Simulation summary

| Compound | Symmetry | Case | Theory | Mean atomic volume [A^3/atom] |
|---|---|---|---|---|
| SnGeO₄ | No. 65 | +3% biaxial strain parallel to (001) | AM05 | 11.6 |
| V₂NbC₂ | No. 166 | - | r²SCAN+SOC | 11.1 |